Simulation summary

Crystal	Symmetry	Case	Functional	Remark	Result
the gas-phase ion-pair formation e⁻ + AsO2F → AsOF⁺ + O⁻ + e⁻	-	-	CCSD(T)//ωB97X-D3(BJ)	not checked against measurements	0 K thermochemical threshold energy 12.80 eV
one He atom on free-standing graphene with a 21.8° tilt boundary of pentagons and heptagons	-	-	transition-state theory on r2SCAN+rVV10	not checked against measurements; rough, by a factor of ten or more; no tunnelling	log₁₀ of the per-pore translocation rate in s⁻¹ from gas at 25 °C and 1 bar -88.6; log10 of the permeation rate prefactor (s⁻¹ per pore, from the gas phase at 1 bar, 25 °C) 4.2; log₁₀ of the per-pore translocation rate in s⁻¹ from gas at 400 °C and 1 bar -35.7; log10 of the permeation rate prefactor (s⁻¹ per pore, from the gas phase at 1 bar, 400 °C) 5.4
2H-MoS2 (P63/mmc) doped on the Mo site to Re/(Re + Mo) = 12.5% (2.3×10²¹ cm⁻³)	-	bulk layered material, ordered neutral dopants, lattice constants fixed at pristine r2SCAN+rVV10 values, SOC neglected	r2SCAN on r2SCAN+rVV10 geometries	the same calculation in HSE06 missed its lab check	calculated Eg(doped) − Eg(undoped), taken between host-like band edges -0.022 eV
the reaction CF2CO* → CF2* + CO* on Ir(211)	-	-	harmonic transition-state theory on RPBE//rev-vdW-DF2	-	lg(k_fwd/s⁻¹) at 200 °C 13.0; lg(k_fwd/s⁻¹) at 300 °C 13.1; lg(k_fwd/s⁻¹) at 400 °C 13.1; log₁₀(k_−1/s⁻¹), reverse step, per site with θ = 1 for each reacting adsorbate, T = 300 °C -9.7; log10 of the reactive sticking coefficient at 300 °C 0.0
a-InGaZnO (In:Ga:Zn = 4:1:1)	-	O atom (neighbours Ga at 1.85 Å (which has 4 O), In at 2.16 Å (6 O), In at 2.16 Å (5 O); 2.09 Å from the defect) at an O vacancy (charge +2; the missing O was bonded to 2 In and 1 Ga; nearest metals In at 2.1 Å, In at 2.2 Å, Ga at 2.2 Å, In at 3.2 Å and In at 3.9 Å), 1 eV broadening, energies calibrated against the measured ZnO peak	r2SCAN with half a core hole	such values missed their lab check; a learned potential made the glass	leading-edge position of the O K-edge XAS at σ_abs = 0.25 Mb 531.81 eV; O K-edge XAS intensity-weighted average energy (IWAE, 528–548 eV) 538.32 eV; X-ray absorption peak energy Ep (O K edge, 1st of 4 peaks) 533.8 eV; O K-edge absorption peak energy (2nd of 4 peaks) 536.1 eV; energy position of peak 3 of 4 in the O K-edge absorption spectrum 537.9 eV; E_peak (O K-edge XAS, peak 4 of 4) 540.1 eV
tungsten disilicide	I4/mmm	free-standing (110) slab, 0.68 nm thick,, slab of 3 atomic layers, ordered N adlayer (5.6 atoms/nm²) on the top surface	PBEsol on rescaled r2SCAN geometries	not checked against measurements	adsorption energy per N atom relative to ½ N2 (negative = bound, no ZPE) -0.63 eV
gaseous Al(CH3CH(CH2)CH3)2(CH3)	-	10 Pa mixed with 100 Pa of N2	unimolecular rate theory on CCSD(T)//PBE0-D3(BJ)	the same calculation in ωB97M-V missed its lab check on main-group rates	log10(k_tot/s⁻¹) for one-step unimolecular decomposition at 100 °C -3.2; log10(k_tot/s⁻¹) for one-step unimolecular decomposition at 200 °C 0.2; log10(k_tot/s⁻¹) for one-step unimolecular decomposition at 300 °C 2.5; log10(k_tot/s⁻¹) for one-step unimolecular decomposition at 400 °C 4.1; decomposition temperature at a total one-step unimolecular rate of 0.01 s⁻¹ 130 °C
Hf	P63/mmc	O migration by the interstitial mechanism, in the fastest direction, nearly isotropic	r2SCAN+rVV10 + harmonic transition-state theory on rescaled r2SCAN geometries and vibrations	the same calculation in r2SCAN missed its lab check on diffusivities	base-10 logarithm of the diffusivity D (m²/s) at 100 °C -37.4; base-10 logarithm of the diffusivity D (m²/s) at 400 °C -23.5; base-10 logarithm of the diffusivity D (m²/s) at 800 °C -17.0; activation energy for diffusion from the Arrhenius slope at 400 °C 2.31 eV; base-10 logarithm of the Arrhenius prefactor for diffusion in m²/s at 400 °C -6.2
one Al atom on free-standing pristine monolayer 1T-PtS2	-	at its deepest site	r2SCAN+rVV10	-	out-of-plane distance from the centre plane of the sheet 0.80 Å; Bader effective charge of Al, positive for electron loss 2.33 e; m_Hirshfeld(Al) 0.01 μ_B; total magnetic moment 1 μ_B; shortest Al–S interatomic distance 2.26 Å; shortest Al–Pt interatomic distance 2.36 Å
thermal RuSi ALD with [RuCl2(CO)3]2 in the first half-cycle and Si3H8 in the second on the Ru/Si-terminated RuSi(110) substrate (CsCl structure type)	-	doses: 10 Pa for 2 s then 100 Pa for 10 s, with 5 s purges	a mean-field microkinetic model on RPBE//rev-vdW-DF2 (worse than guessing on published processes)	this model missed its lab check; growth from the precursor alone may be false; the model has no sink for the precursor's carbon, so any that stays limits growth; some by-products' volatility is assumed; self-limited growth, off the film's composition, with solid SiC favoured	net areal density of Ru atoms added per cycle at 100 °C 4.9 atoms/nm²; net areal density of Si atoms added per cycle at 100 °C 7.4 atoms/nm²
Si dangling bond (backed by two Ge and one O) with added O near the interface of HfO2/SiO2 on Si0.75Ge0.25(001) strained to Si	-	in Si0.75Ge0.25, 0.4 Å from interface 4 (lower (001) face of Si0.75Ge0.25, against SiO2)	r2SCAN meta-GGA	one site in one model; the site was built around H, so may be tight; a lower structure may be missing; the passivant also bonds to other atoms; includes a wider rearrangement of the stack; not checked against measurements	binding energy Eb referenced to an isolated O atom, positive for a bound state, with the defect charge unchanged at -1 7.02 eV; binding energy relative to an isolated O atom (positive if bound) with the Fermi level at the valence band maximum of Si0.75Ge0.25 6.54 eV; energy released on binding a free O atom with the Fermi level in the middle of the Si0.75Ge0.25 band gap 6.83 eV; binding energy with respect to free atomic oxygen for a Fermi level at the Si0.75Ge0.25 conduction-band edge (positive means favourable) 7.02 eV
2H-aluminum nitride	-	Mg_i center, charge state +2	DFT (PBEsol)	-	on-site IFC of Mg (softest axis) 15.7 eV/Å²; Mg self-force constant in the principal direction of intermediate stiffness 21.7 eV/Å²; on-site IFC of Mg (stiffest axis) 21.7 eV/Å²
CHNH2* → CHNH* + H* on C49 TiSi2(021) (Si-terminated, a < c < b setting)	-	-	rev-vdW-DF2	not checked against measurements	reaction energy with each species adsorbed separately -0.26 eV
Mg and Si co-doped wurtzite Al0.67Sc0.33N (8.33% and 8.33% of cation sites, respectively)	-	zero stress, one Al24Sc16Si4Mg4N48 special quasirandom structure (SQS), single-domain	r2SCAN meta-GGA	not checked against measurements	piezoelectric constant e33 2.47 C/m²; piezoelectric constant e31 -0.69 C/m²; piezoelectric constant e15 -0.24 C/m²; clamped-film piezoelectric coefficient e31,f -2.28 C/m²
Pt3Ga intermetallic	I4/mcm	r²SCAN geometry	r2SCAN + Boltzmann transport with a constant mean free path	not checked against measurements; the lattice has imaginary phonons at 295 K in one or more functionals	three-axis average of the transverse orbital MR at a field-mean free path product of 100 T nm 1.4 %; three-axis average of the transverse orbital MR at a field-mean free path product of 1000 T nm 32 %; relative resistivity change from orbital motion in a longitudinal magnetic field, averaged over three axes at Bℓ = 100 T nm 0.77 %; relative resistivity change from orbital motion in a longitudinal magnetic field, averaged over three axes at Bℓ = 1000 T nm 18 %
zinc-blende silicon carbide	-	Ga_C center, charge state +2, 3 unpaired electrons, free-carrier scattering neglected, defect concentration 1 × 10²⁰ cm⁻³, T = 300 K, RTA	HSE06 (partly with r2SCAN force constants) + T-matrix and Boltzmann transport	the same calculation in r2SCAN missed its lab check on dopants that give free carriers; the defect's scattering is probably a little low; leaves out scattering by the defect's spin or reorientation; may not be converged in the phonon mesh; from a small supercell, whose images affect the defect strongly	phonon frequency at 50% cumulative lattice thermal conductivity 2.1 THz; phonon mean free path at 50% cumulative thermal conductivity 2100 nm
ClF3 on the unpassivated (111) face of bixbyite-phase In2O3	-	0.56 intact molecules per nm²	r2SCAN+rVV10	partly dissociated, with a bond stretched by over 18%; at best metastable, as a reacted form is lower in r2SCAN+rVV10	surface deformation energy 0.53 eV; adsorbate deformation energy 1.07 eV; interaction energy of the deformed adsorbate and surface -3.35 eV; nonlocal vdW term of the adsorption energy -0.25 eV; ΔZPE_ads 0.02 eV; highest harmonic wavenumber of the adsorbate 598 1/cm
LaRhSn intermetallic	P-62m	r²SCAN geometry	LAK	-	⟨vF⟩ 3.17 ×10⁵ m/s
gas-phase dissociative ionization e⁻ + BMeF → BMe + F⁺ + 2 e⁻	-	-	r2SCAN-D4//ωB97X-D3(BJ)	not checked against measurements	0 K thermochemical threshold energy 23.88 eV
cubic BAs	F-43m	C on As's site, charge -1, no free-carrier scattering, 1e20 defects/cm³, 300 K, relaxation-time approximation	HSE06 (partly with r2SCAN force constants) + T-matrix and Boltzmann transport	the same calculation in r2SCAN missed its lab check on dopants that give free carriers; from a small supercell, whose images affect the defect strongly	phonon frequency at 50% cumulative lattice thermal conductivity 3.6 THz; phonon mean free path at 50% cumulative thermal conductivity 390 nm
the reaction BH3* → BH2* + H* on Rh(111) precovered with 7.0 Cl per nm²	-	1.01 nm² cell	harmonic transition-state theory on r2SCAN+rVV10//rev-vdW-DF2	the same calculation in rev-vdW-DF2 missed its lab check on clean surfaces' barriers; the slab's lower magnetic state isn't used	log₁₀(k_−1/s⁻¹), reverse step, per site with θ = 1 for each reacting adsorbate, T = 300 °C 9.4
fluorinated monoclinic HfO2(-111), with 18.3 F per nm²	-	I atom (bonded to Hf of the surface) of reacted HfI4 (split into HfI3 (on F) and I (on Hf)), coverage 0.76 per nm²	PBEsol ΔSCF on r2SCAN+rVV10 geometries	its lab check passed, but had no case like this; the surface is metastable, as it has a lower form; other products may be lower	binding energy Eb of the iodine 3d5/2 level with respect to the vacuum level of the surface without adsorbates (calibrated to one measured line) 625.19 eV
fcc Cu(111) with 4.5 nm⁻² of Cl, randomly deposited and then annealed	-	arithmetic mean, n = 2 samples, simulation cell 89 Å² in area	r2SCAN meta-GGA	not checked against measurements	k∥-conserving fraction of electron reflection 0.51; share of reflected electrons that change band 0.00
single In atom on freestanding graphene with a four-atom vacancy (one C atom and its three neighbours missing)	-	-	RPBE on r2SCAN+rVV10 geometries	the same calculation in r2SCAN+rVV10 missed its lab check	E_ads at the most favorable site, referenced to the isolated atom, positive for binding 1.81 eV; energy of the lowest-energy site referenced to the adatom on the pristine sheet -1.44 eV